Calculated properties

Task: estimate the DFT-r2SCAN result for cubic TiCrRuGa (#216).
Answer: titanium site moment -0.24 μ_B, chromium site moment 3.02 μ_B, ruthenium site moment 0.09 μ_B and gallium site moment -0.05 μ_B

Q: What does DFT-r2SCAN give for orthorhombic YSc2As3 (#71)?
A: The imaginary dielectric function ε_2 (interband only) at 3 eV is 12 and the imaginary dielectric function ε_2 (interband only) at 5 eV is 7.7.

Q: What does DFT-r2SCAN give for tetragonal NdCo2As2 (#139)?
A: The number of electrons in occupied 4p states per As atom is 3.7 and the occupied As 4p band centre relative to E_F is -4.65 eV.

Q: What does r²SCAN+rVV10 give for orthorhombic BaYbCdSbP (#36)?
A: The imaginary dielectric function ε_2 (interband only) at 0.5 eV is 7.4, the imaginary dielectric function ε_2 (interband only) at 0.75 eV is 6.6, the imaginary dielectric function ε_2 (interband only) at 1 eV is 4.5, the imaginary dielectric function ε_2 (interband only) at 1.25 eV is 2.8, the imaginary dielectric function ε_2 (interband only) at 1.5 eV is 3.3 and the imaginary dielectric function ε_2 (interband only) at 2 eV is 5.2.